AcCuSbH in P3m1 was studied in r2SCAN, where its occupied Sb 5s band center relative to the valence band maximum equals -9.56 eV, its electron occupation of the 5p subshell per antimony atom equals 3.8, its occupied Sb 5p band center relative to the valence band maximum equals -2.66 eV, its electron occupation of the 1s subshell per hydrogen atom equals 1.1 and its occupied H 1s band center relative to the valence band maximum equals -4.94 eV. La2AgInS5 in Cmc21 was studied in r2SCAN, where its occupied In 5s band center relative to the valence band maximum equals -6.58 eV, its electron occupation of the 5p subshell per indium atom equals 1.6, its electron occupation of the 3p subshell per sulfur atom equals 4.7 and its occupied S 3p band center relative to the valence band maximum equals -2.30 eV. Ba$_5$Ga$_4$Se$_{10}$ in Fmm2 was studied in r2SCAN+rVV10, where its occupied Se 4p band center relative to the valence band maximum equals -1.81 eV. RbHgPuTe$_3$ in P2$_1$/m was studied in r2SCAN+rVV10, where its occupied Pu 5f band center relative to the valence band maximum equals -0.95 eV, its electron occupation of the 5s subshell per tellurium atom equals 1.7, its occupied Te 5s band center relative to the valence band maximum equals -10.93 eV, its electron occupation of the 5p subshell per tellurium atom equals 4.6 and its occupied Te 5p band center relative to the valence band maximum equals -2.19 eV. Within r2SCAN+rVV10, KPbCuCl$_4$ in P2$_1$/m is found to have an occupied Cu 3d band center relative to the valence band maximum of -0.69 eV, an electron occupation of the 3p subshell per chlorine atom of 5.6 and an occupied Cl 3p band center relative to the valence band maximum of -3.36 eV. Cs$_3$Sn$_2$Br$_7$ in I4/mmm was studied in r2SCAN+rVV10, where its occupied Br 4p band center relative to the valence band maximum equals -3.46 eV. NaAgThBr$_6$ in P4$_2$nm was studied in r2SCAN+rVV10, where its occupied Br 4p band center relative to the valence band maximum equals -1.86 eV. Fr$_2$RbCeCl$_6$ in Fm-3m was studied in r2SCAN+U, where its occupied Cl 3p band center relative to the valence band maximum equals -3.09 eV.